DFT results

| compound | case | theory | remark | height of the mobile cation above the layer's middle [Å] |
|---|---|---|---|---|
| 1L CuInP$_2$S$_6$ (CuInP$_2$S$_6$ structure type) | under -2% biaxial strain, relaxed from a polar initial structure, polarization up | r2SCAN meta-GGA | the same calculation in r2SCAN+rVV10 missed its lab check | 1.394 |